Calculated properties

- MgVO3 (space group Cmcm), (010) slab, 5.1 Å film: DFT-HSE06 E_vac − E_VBM 6.60 eV
- NbNi2Zn3 (space group P4/mmm), Mn substituting for Ni, 1 in 8: DFT-PBEsol (remark: doubtful) net spin magnetization integrated over the cell 3.595 μB
- GeSeTe (space group P3m1): HSE06+D3(BJ) (remark: doubtful: it includes the strain energy of another functional's geometry) enthalpy of formation -0.01 eV/atom
- BaSn2O3 (space group Imma), (001) slab, 15.4 Å film: DFT-r2SCAN electron affinity χ 3.22 eV
- WMo2VSe8 (space group P3m1), point defect Se_i^0, 36-atom cell: r2SCAN+rVV10 density of states within about 0.4 eV of the Fermi energy 0.145 states/eV per atom, spin polarisation near the Fermi level -24.25 %, net spin magnetization integrated over the cell 2.89 μB, largest atomic spin magnetic moment 1.042 μB
- KNaHgTe2 (space group I-4m2), point defect V_K^0, 25-atom cell, from the pure elements: DFT-HSE06 (remark: doubtful: it includes the strain energy of another functional's geometry) formation energy E_f 3.11 eV
- Hf4Zr3N7 (space group C2/m), neutral N vacancy (site 4 of 4), 42-atom cell, from the pure elements: DFT-r2SCAN (remark: doubtful) formation energy E_f 3.63 eV
- MgMoPd6 (space group P4/mmm), point defect V_Mg^0, 32-atom cell, from the pure elements: DFT-r2SCAN formation energy E_f 2.99 eV
- Sr2MgCu3As4 (space group P-4m2): DFT-HSE06 density of states within about 0.4 eV of the Fermi energy 0.097 states/eV per atom
- ZrP2O6F2 (space group P-3m1): HSE06+D3 calculated minimum direct band gap 6.094 eV
- HfNb2VN4 (space group P3m1): PBEsol+DMFT calculated energy gap 0.00 eV
- Y5Rh2Pd (space group Fmmm), point defect Rh_i^0, 32-atom cell, from the pure elements: PET-OMat-S (machine-learned potential) formation energy E_f -0.39 eV
- Cs2GeF2Cl4 (space group I4/mmm): r2SCAN+SOC (remark: doubtful) hole eff. mass (directional harmonic avg.) 1.968 m_0
- γ-GaSe (space group R3m), Ru substituting for Ga (site 2 of 2), 1 in 14: MS-PBEl (remark: doubtful: it includes the strain energy of another functional's geometry) energy of substitution 2.94 eV
- NiCu (space group C2/m), (001) slab, 15.4 Å film: DFT (LDA) (remark: doubtful) workfunction 4.57 eV
- Bi2Si3O9 (space group P63/m), Y substituting for Bi, 1 in 4: DFT-HSE06 lattice parameter a 6.759 Å, cell parameter along the c axis 9.753 Å, average distance from the impurity site to the 3 nearest atoms 2.160 Å, relative change in mean atomic volume -1.850 %